B3LYP-D4/C-PCM run on intermediate formed when Br2 oxidizes the Ga-As bond of the GaAs model cluster GaCl2(H2O)-AsH2 in water, 3 further explicit waters, etchant at 1 mol/L, multistep oxidation; at this point: with the bond whole and no new group other than water on the metal after the oxidant has split finished: interatomic distance r(Ga-As) for the bond to the departing group = 2.822 Å
r²SCAN run on amorphous indium gallium zinc oxide with an atomic ratio of In:Ga:Zn = 2:3:1, O atom (bonded to 1 In, 1 Ga and 2 Zn; to 2 In, 1 Ga and 1 Zn without the defect; 2.45 Å from the defect) at interstitial H (charge -1; as H on metal; nearest metals In at 1.8 Å, Ga at 1.9 Å, In at 2.5 Å, Zn at 2.6 Å and In at 3.2 Å) (remark: such values missed their lab check; a learned potential made the glass; usually not the lowest form at this charge; the sign means little, as η is near 1) finished: oxygen-17 quadrupolar coupling C_Q = -1.14 MHz, quadrupolar asymmetry = 0.95
ωB97X-D3(BJ) run on intermediate of the gas-phase ligand exchange Rh(EtCp)(CO)2 + AlH3 → RhH(CO)2 + AlH2(EtCp), singlet state, old and new bonds both present finished: d(Al–C) for the bond formed by the reaction = 2.11 Å, Al–C Mayer BO (bond made in the reaction) = 0.85
RPBE//rev-vdW-DF2 run on dissociation of adsorbed Co(CH2CHCH2)(CO)3 into adsorbed Co(CH2CHCH2)(CO)2 and CO on Si-terminated CoSi2(111) with 6.1 preadsorbed I atoms per nm², slab cell with a surface area of 1.49 nm² (remark: the barrier may be far too high, as the path may not begin at the reactant's lowest pose; the layer rearranges into a higher form than its reference, and a lower one may exist; the search may have missed a lower arrangement of the layer; no saddle was found on the path; the reactant is unbound in this method, so this means little) finished: Ea along the proposed path (from the adsorbed reactant) = 1.92 eV
harmonic transition-state theory on optB88-vdW//rev-vdW-DF2 run on splitting of surface-bound SiH4 into adsorbed SiH3 and one hydrogen adatom on the silicon-terminated (112) face of tetragonal WSi2 precovered with 8.0 chlorine atoms per square nanometer, slab cell with a surface area of 1.24 nm² (remark: the same calculation in rev-vdW-DF2 missed its lab check on clean surfaces' barriers; the surface itself rearranges; the layer rearranges into a lower form than its reference; the layer has a lower arrangement that the search missed; counts from the reactant's rearranged layer; may include a further rebuilding of the surface) finished: log10 k_fwd (s⁻¹) at 200 °C = -7.3, log10 k_fwd (s⁻¹) at 300 °C = -4.1, log10 k_fwd (s⁻¹) at 400 °C = -1.8
PBEsol run on Ir [Fm-3m], Mo_Ir at the 60° 1/2⟨110⟩ dislocation, 1/2⟨110⟩(111) slip system, dislocation line along ⟨110⟩, one defect every 8.1 Å along the dislocation finished: distance of the lowest-energy site from the dislocation core centre = 2.1 Å
r²SCAN run on zinc-blende GaAs, As_i, overall spin moment 1 μB when the defect charge is 0, 0 μB when it is -1, metastable arrangement when it is 0 (remark: such values missed their lab check) finished: full width at half maximum of the emission band at 0 K for hole capture at charge -1 = 0.10 eV
HSE06 on r²SCAN geometries run on amorphous indium gallium zinc oxide with an atomic ratio of In:Ga:Zn = 2:1:3, O atom (bonded to 2 In and 1 Ga; 2.73 Å from the defect) at an O vacancy (charge +2; the missing O was bonded to 3 In and 1 Ga; nearest metals In at 2.2 Å, In at 2.3 Å, In at 2.5 Å, Ga at 2.6 Å and Ga at 3.1 Å) (remark: such values missed their lab check; a learned potential made the glass) finished: oxygen-17 quadrupolar coupling C_Q = 5.11 MHz
r²SCAN+rVV10 run on hydroxylated (001) surface of monoclinic HfO2 with 7.6 bridging OH groups per nm², surface O atom (bonded to H and 2 Hf; donating an H bond to Br; 0.2 Å below the adsorbate-free surface's top heavy atom) beside reacted HBr (split into Br (on Hf) and H (on O)), adsorbate coverage of 0.95 per nm² (remark: other products may be lower) finished: bond length d(O-H) = 0.97 Å, shortest O–Hf bond length = 2.10 Å, longest O-Hf bond distance = 2.16 Å, donated H-bond length (H···Br) = 2.43 Å
r²SCAN molecular dynamics run on Si(110):H (1 H on each outermost Si), one impact of a neutral 25 eV Ar atom, normal incidence, aimed 0.1 Å from the highest Si atom, on a line passing 0.91 Å from an H 1.2 Å above the top and 0.10 Å from an Si at the top, slab at 0 K, depths below the host's highest atom, negative above it (remark: one trajectory, not a mean) finished: slab kinetic energy at 1.2 fs = 0.00 eV, slab kinetic energy at 7.1 fs = 0.01 eV, slab kinetic energy at 13.1 fs = 0.17 eV, slab kinetic energy at 19.7 fs = 1.27 eV, slab kinetic energy at 26.9 fs = 2.80 eV, slab kinetic energy at 28.4 fs = 4.56 eV
HSE06 on r²SCAN geometries run on indium zinc oxide (amorphous, 5 In per 1 Zn), In atom (bonded to 5 O; 3.56 Å from the defect) at interstitial H (charge -1; as a hydroxyl; nearest metals Zn at 2.5 Å, Zn at 2.6 Å, In at 2.7 Å, In at 2.7 Å and In at 2.8 Å) (remark: such values missed their lab check, which had only other elements; a learned potential made the glass; it may ionize in a larger cell; metals trap two of the electrons, and in HSE06 such forms are almost never as stable as charge +1) finished: ¹¹⁵In NMR quadrupolar coupling parameter C_Q = 141 MHz
r²SCAN+rVV10//rev-vdW-DF2 run on reaction Sc(Me-amd)Cp2* → ScCp2* + Me-amd* on Al/Sc-terminated Al3Sc(111) precovered with 10.3 Sc per nm², 2.03 nm² cell, Me-amd: N,N'-dimethylacetamidinate (remark: the same calculation in rev-vdW-DF2 missed its lab check on clean surfaces' barriers; the barrier may be far too high, as the path may not begin at the reactant's lowest pose; it binds differently on the clean surface; the clean surface's value is doubtful) finished: difference in gas-referenced transition-state energy between the covered and clean surfaces (covered − clean) = -2.24 eV
binary-encounter-Bethe (BEB) theory on G0W0 levels//ωB97X-D3(BJ) run on gaseous InHFCl, name: chlorofluorohydridoindium (remark: not checked against measurements) finished: total electron ionization cross section at 12 eV = 0.0200 Å², total electron ionization cross section at 15 eV = 0.923 Å², total electron ionization cross section at 20 eV = 2.80 Å², total electron ionization cross section at 30 eV = 5.39 Å², total electron ionization cross section at 50 eV = 7.91 Å², total electron ionization cross section at 70 eV = 8.67 Å²
HSE06 run on wurtzite AlN [P63mc], Ga_Al-S_N pair, charge 0, spin 1/2, about Cs symmetry, nucleus: N with 3 Al at 1.86 to 1.88 Å and 1 Ga at 1.97 Å, 1.97 Å from the atom with the most spin finished: ¹⁴N Fermi contact hyperfine constant = 39.2 MHz, nitrogen-14 anisotropic hyperfine parameter (A∥ − a)/2 = 2.72 MHz, ¹⁴N NQCC = 0.95 MHz, η_EFG = 0.36, net spin within the atom's Voronoi cell = 0.066 electrons, spin-up minus spin-down s occupation in the atom's PAW sphere = 0.013 electrons
r²SCAN ΔSCF run on HfO2 (amorphous) contacted on both sides by Ti3AlC(001), Al atom (bonded to 1 O at 1.90 Å and 7 Ti at 2.61 to 3.11 Å; 3.2 Å from the defect's centre; in the electrode's outer plane) at Al on Hf's site (2.9 Å into the amorphous HfO2 from the electrode's outer plane) in a stack (remark: atoms' shifts narrowly missed their lab check; one small model of the interface; includes a wider rearrangement of the stack; the stack's own moments are left out; the frozen core made Al's shifts 12% off in test molecules) finished: EB(Al 2p) − mean EB(Al 2p, defect-free electrode interior) = 0.37 eV
HSE06 run on 3C-SiC, Rh_Si, 3C polytype, charge 0, spin 1/2, about C3v symmetry, nucleus: Si with 4 C at 1.86 to 1.89 Å, 3.1 Å from the atom with the most spin, mean of 3 alike finished: net spin within the atom's Voronoi cell = 0.011 electrons, spin-up minus spin-down s occupation in the atom's PAW sphere = -0.001 electrons, local p-channel spin population (PAW-sphere projection) = -0.003 electrons, integrated d spin density inside the atomic PAW sphere = 0.006 electrons
transition-state theory on HSE06//r²SCAN+rVV10 with r²SCAN+rVV10's prefactor run on single Zn adatom supported on a MoTe2 monolayer sheet (remark: the same calculation in r2SCAN+rVV10 missed its lab check on barriers; only a scale, as the barrier is under 3 kT) finished: hop frequency per pathway in the easiest direction at 25 °C = 4.5e+11 s⁻¹, hop frequency per pathway in the easiest direction at 100 °C = 5.3e+11 s⁻¹, hop frequency per pathway in the easiest direction at 250 °C = 6.2e+11 s⁻¹, hop frequency per pathway in the easiest direction at 400 °C = 6.9e+11 s⁻¹
RPBE on r²SCAN+rVV10 geometries run on short-circuited W(110)/Hf0.5Zr0.5O2(001)/W(110) capacitor with a polar Pca2_1 film, 8 cation layers, chemically ordered alloy, body-centered cubic W strained into lattice match with the film, sharp-interface monodomain model, P relative to Fm-3m fluorite, top-interface H excess of 1/2 per terminating cation, polarized from bottom to top (remark: not checked against measurements) finished: out-of-plane electric field E_film (negative if opposed to the polarization P) = 1.7 MV/cm
HSE06 run on wurtzite GaN [P63mc], In on Ga's site next to Mn on Ga's site, charge +1, spin 3/2, about C1 symmetry, nucleus: Ga with 4 N at 1.93 to 2.01 Å, 3.18 Å from the atom with the most spin (remark: the isotropic part lacks core polarization) finished: smallest-magnitude principal value of the ⁶⁹Ga hyperfine tensor = 17.6 MHz, ⁶⁹Ga A-tensor eigenvalue of intermediate magnitude = 17.8 MHz, gallium-69 hyperfine parameter along the principal axis of strongest coupling = 20.9 MHz
r²SCAN+rVV10 run on alpha-cristobalite SiO2 (101) surface carrying 4.9 × 10¹⁴ single silanols/cm², band of the O-H stretch of weakly hydrogen-bonded OH bonded to Si (the lower in wavenumber of 2 such; 2 modes per cell) at the reacting site before the step O-H* + HfCp(NMe2)3 → O-Hf(C5H5)(NMe2)2* + HNMe2, 1.6 nm² per periodic cell finished: mean internuclear distance r of the bonds taking part in the stretch = 0.968 Å, bond-parallel Cartesian force constant k∥ between the two bonded atoms = 47.1 eV/Å², d(H···O) = 2.30 Å
PBEsol ΔSCF on r²SCAN+rVV10 geometries run on clean α-Al2O3(1-102), O atom (bonded to H and C, and to Al of the surface; donating an H bond to O) of intact adsorbed EtOH, adsorbate coverage of 0.82 per nm² (remark: not checked against measurements) finished: ΔBE of O 1s vs. O bonded to H and C in gas-phase C2H5OH = -0.18 eV
DD-PBE0 on HSE06 geometries run on bixbyite In2O3 [Ia-3], Sn_In-Zn_In pair, charge +1, spin 1/2, on the In site with 6 O at a mean 2.19 Å and the In site with 6 O at a mean 2.19 Å, about C1 symmetry, nucleus: In with 6 O at 2.15 to 2.19 Å, 2.17 Å from the atom with the most spin (remark: a lower, rearranged state exists) finished: indium-115 quadrupole coupling constant eQV_zz/h = -105 MHz, net spin within the atom's Voronoi cell = -0.009 electrons
r²SCAN run on Ge DB with Ge_2O backbonding near the HfO2/Ge(001) interface, 0.4 Å into the Ge from interface 2, the lower (001) face of Ge against HfO2, total charge 0, reaction: Ge• + H2O → Ge-OH + H (remark: one path at one site in one model; the released atom ends up bonded, not free; may include a change elsewhere in the stack; not checked against measurements) finished: energy change from the isolated neutral dangling bond and gaseous H2O to the final state = 0.49 eV
RPBE on r²SCAN geometries run on TiC [Fm-3m], Sn migration by the vacancy mechanism, on C's site, paired with a vacancy of C (remark: not checked against measurements; activation energies built on it missed their lab check) finished: Em (3D) = 2.60 eV, energy of the highest solute–vacancy exchange transition state above the lowest-energy solute–vacancy pair = 1.39 eV
r²SCAN with semicore states run on gallium zinc oxide (amorphous, 1 Ga per 1 Zn), O atom (bonded to 1 Ga and 2 Zn at 1.83 to 1.98 Å), non-defective cell, melt-quench realization 3 (remark: such values missed their lab check; a learned potential made the glass) finished: oxygen-17 quadrupolar coupling C_Q = 3.21 MHz
r²SCAN+rVV10//rev-vdW-DF2 run on ZrHI3 on Al-terminated D0₂₃-ZrAl3(110) (remark: the same calculation in rev-vdW-DF2 missed its lab check) finished: reaction energy of formation from solid zirconium, gaseous HI and gaseous H2 = -7.02 eV
RPBE on r²SCAN geometries run on W at an Ru site in a-Ru50Ti50, avg. over sites (remark: not checked against measurements; a learned potential made the glass; sites were chosen for an easy hop of the host's atom) finished: binding energy to a neighboring Ru vacancy (positive = attractive) = -0.15 eV, Em into a neighbouring V_Ru = 0.63 eV
r²SCAN-D4//rev-vdW-DF2 run on gaseous Hf2(NMe2)8 in the saturated vapor over solid Hf2(NMe2)8, 2 formula units per primitive cell of the C2/c molecular crystal (remark: the same calculation in rev-vdW-DF2 missed its lab check on differences between like compounds; melting and decomposition are ignored; this method overstates metal-organics' vapor pressures, on average over tenfold; a very soft mode may overstate the entropy and pressure) finished: gas-phase mole fraction at the 1 Torr saturation temperature = 1.4e-10
LAK on r²SCAN geometries run on am-Ga2O3, O atom (bonded to 3 Ga; 3.16 Å from the defect) at an O vacancy (charge +2; the missing O was bonded to 3 Ga; nearest metals Ga at 1.6 Å, Ga at 2.0 Å, Ga at 2.1 Å, Ga at 3.6 Å and Ga at 3.6 Å) (remark: such values missed their lab check; a learned potential made the glass; includes a lasting rearrangement of the glass; the sign means little, as η is near 1) finished: oxygen-17 quadrupolar coupling C_Q = 4.66 MHz
LAK on r²SCAN geometries run on indium gallium oxide (amorphous, 3 In per 1 Ga), In atom (bonded to 6 O; 2.70 Å from the defect) at interstitial H (charge +1; as a hydroxyl; nearest metals Ga at 2.5 Å, In at 2.5 Å, Ga at 2.7 Å, In at 2.7 Å and Ga at 3.0 Å) (remark: such values missed their lab check, which had only other elements; a learned potential made the glass; includes a lasting rearrangement of the glass) finished: ¹¹⁵In NMR quadrupolar coupling parameter C_Q = -204 MHz
rev-vdW-DF2 run on uncoated rutile-phase TiO2(110), ordered monolayer of the phosphonic acid C12H11O3P (R-PO(OH)2 → RPO3H* + H*, R = biphenyl-4-yl, H* on a surface anion), 2.61 molecules per square nanometre, with 1 in the computational cell (remark: sensitive to the slab's thickness) finished: avg. no. of bonds to substrate = 2 per molecule, mean d(O_mol–Ti_surf) = 2.04 Å
r²SCAN+rVV10 on rescaled r²SCAN geometries run on Ta5N6 [P63/mcm], F_i, in 1 bar HF + 1 bar H2, provided no compound precipitates (remark: not checked against measurements; the real crystal is probably full of vacancies, unlike this ideal one) finished: log10 of the equilibrium concentration of dissolved F in atoms per host atom at 100 °C = -36.7, log10 of the equilibrium concentration of dissolved F in atoms per host atom at 400 °C = -22.6, log10 of the equilibrium concentration of dissolved F in atoms per host atom at 800 °C = -16.0